compound & symmetry & case & method & remark & result \\
\hline
indium gallium zinc oxide (ZnInGaO$_4$) & #160 & O-site N (NO), ordered structure, O site coordinated by 3 Ga and 1 Zn, neutral charge state, 1 unpaired electron, defect concentration 1×10²⁰ cm⁻³ & HSE06 (partly with r²SCAN force constants) + T-matrix and Boltzmann transport & the same calculation in r2SCAN missed its lab check; leaves out scattering by the defect's spin or reorientation; the real, disordered material conducts heat much less well & mean phonon-defect scattering rate at 0.5 THz (force-constant perturbation only) 0.00089 ns⁻¹; mean phonon-defect scattering rate at 1 THz (force-constant perturbation only) 0.018 ns⁻¹; mean phonon-defect scattering rate at 1.5 THz (force-constant perturbation only) 0.11 ns⁻¹; mean phonon-defect scattering rate at 2 THz (force-constant perturbation only) 0.46 ns⁻¹; mean phonon-defect scattering rate at 3 THz (force-constant perturbation only) 14 ns⁻¹; mean phonon-defect scattering rate at 4 THz (force-constant perturbation only) 6.0 ns⁻¹ \\
B3 aluminum arsenide & - & Al-site Ti (TiAl), net charge +1 per defect, number density 1 x 10^20/cm^3, scattering by free charge carriers excluded & r²SCAN + T-matrix and Boltzmann transport & this method missed its lab check on dopants that give free carriers; the defect's scattering is probably a little low & mean phonon-defect scattering rate at 0.5 THz (force-constant perturbation only) 0.025 ns⁻¹; mean phonon-defect scattering rate at 1 THz (force-constant perturbation only) 0.45 ns⁻¹; mean phonon-defect scattering rate at 1.5 THz (force-constant perturbation only) 2.7 ns⁻¹; mean phonon-defect scattering rate at 2 THz (force-constant perturbation only) 10 ns⁻¹; mean phonon-defect scattering rate at 3 THz (force-constant perturbation only) 45 ns⁻¹; mean phonon-defect scattering rate at 4 THz (force-constant perturbation only) 44 ns⁻¹ \\
zinc-blende GaAs & F-43m & Co on Ga's site, charge -1, 3 unpaired electrons, no free-carrier scattering, 1e20 defects/cm³ & HSE06 (partly with r²SCAN force constants) + T-matrix and Boltzmann transport & the same calculation in r2SCAN missed its lab check on dopants that give free carriers; the defect's scattering is probably a little low; leaves out scattering by the defect's spin or reorientation; the change in the bonds probably reaches beyond the atoms calculated & mean phonon-defect scattering rate at 0.5 THz (force-constant perturbation only) 0.011 ns⁻¹; mean phonon-defect scattering rate at 1 THz (force-constant perturbation only) 0.21 ns⁻¹; mean phonon-defect scattering rate at 1.5 THz (force-constant perturbation only) 1.4 ns⁻¹; mean phonon-defect scattering rate at 2 THz (force-constant perturbation only) 7.3 ns⁻¹; mean phonon-defect scattering rate at 3 THz (force-constant perturbation only) 5.3 ns⁻¹; mean phonon-defect scattering rate at 4 THz (force-constant perturbation only) 2.7 ns⁻¹ \\
zinc-blende InP & F-43m & Hf on In's site, charge +1, no free-carrier scattering, 1e20 defects/cm³ & r²SCAN + T-matrix and Boltzmann transport & this method missed its lab check on dopants that give free carriers; the defect's scattering is probably a little low & mean phonon-defect scattering rate at 0.5 THz (force-constant perturbation only) 0.038 ns⁻¹; mean phonon-defect scattering rate at 1 THz (force-constant perturbation only) 0.97 ns⁻¹; mean phonon-defect scattering rate at 1.5 THz (force-constant perturbation only) 9.9 ns⁻¹; mean phonon-defect scattering rate at 2 THz (force-constant perturbation only) 30 ns⁻¹; mean phonon-defect scattering rate at 3 THz (force-constant perturbation only) 37 ns⁻¹ \\
4H-silicon carbide & - & C-site Li (LiC), polytype 4H, site C(k), defect charge +3, Li off-site after relaxation, similar to interstitial + adjacent vacancy, free-carrier scattering excluded, 1E20 defects/cm3 & PBEsol (partly with r²SCAN force constants) + T-matrix and Boltzmann transport & the same calculation in r2SCAN missed its lab check on dopants that give free carriers; the defect's scattering is probably a little low; from a small supercell, whose images affect the defect strongly & mean phonon-defect scattering rate at 2 THz (force-constant perturbation only) 0.84 ns⁻¹; mean phonon-defect scattering rate at 3 THz (force-constant perturbation only) 110 ns⁻¹; mean phonon-defect scattering rate at 4 THz (force-constant perturbation only) 37 ns⁻¹; mean phonon-defect scattering rate at 6 THz (force-constant perturbation only) 140 ns⁻¹; mean phonon-defect scattering rate at 8 THz (force-constant perturbation only) 120 ns⁻¹; mean phonon-defect scattering rate at 12 THz (force-constant perturbation only) 150 ns⁻¹ \\
beta-Ga2O3 & C2/m & N on O's site, threefold (two tetrahedral Ga neighbors) O site, charge -1, no free-carrier scattering, 1e20 defects/cm³ & r²SCAN + T-matrix and Boltzmann transport & this method missed its lab check on dopants that give free carriers; the defect's scattering is probably a little low & mean phonon-defect scattering rate at 1.5 THz (force-constant perturbation only) 0.21 ns⁻¹; mean phonon-defect scattering rate at 2 THz (force-constant perturbation only) 1.0 ns⁻¹; mean phonon-defect scattering rate at 3 THz (force-constant perturbation only) 3.7 ns⁻¹; mean phonon-defect scattering rate at 4 THz (force-constant perturbation only) 18 ns⁻¹; mean phonon-defect scattering rate at 6 THz (force-constant perturbation only) 30 ns⁻¹ \\
diamond-cubic germanium & #227 & Mg on a lattice site (MgGe), net charge -2 per defect, number density 1 x 10^20/cm^3, scattering by free charge carriers excluded & r²SCAN + T-matrix and Boltzmann transport & this method missed its lab check on dopants that give free carriers & mean phonon-defect scattering rate at 0.5 THz (force-constant perturbation only) 0.086 ns⁻¹; mean phonon-defect scattering rate at 1 THz (force-constant perturbation only) 1.8 ns⁻¹; mean phonon-defect scattering rate at 1.5 THz (force-constant perturbation only) 23 ns⁻¹; mean phonon-defect scattering rate at 2 THz (force-constant perturbation only) 160 ns⁻¹; mean phonon-defect scattering rate at 3 THz (force-constant perturbation only) 64 ns⁻¹; mean phonon-defect scattering rate at 4 THz (force-constant perturbation only) 9.5 ns⁻¹ \\
carbon (C) & #227 & Ca on a lattice site (CaC), net charge -2 per defect, number density 1 x 10^20/cm^3, scattering by free charge carriers excluded & HSE06 (partly with r²SCAN force constants) + T-matrix and Boltzmann transport & the same calculation in r2SCAN missed its lab check on dopants that give free carriers; from a small supercell, whose images affect the defect strongly & mean phonon-defect scattering rate at 4 THz (force-constant perturbation only) 15 ns⁻¹; mean phonon-defect scattering rate at 6 THz (force-constant perturbation only) 1200 ns⁻¹; mean phonon-defect scattering rate at 8 THz (force-constant perturbation only) 72 ns⁻¹; mean phonon-defect scattering rate at 12 THz (force-constant perturbation only) 68 ns⁻¹; mean phonon-defect scattering rate at 16 THz (force-constant perturbation only) 150 ns⁻¹; mean phonon-defect scattering rate at 24 THz (force-constant perturbation only) 130 ns⁻¹ \\